{"formula": "ruthenia", "sg": "Pa-3, No. 205", "xc": "revPBE", "spin magnetic moment μS on the ruthenium atom [Bohr magnetons]": 0.00}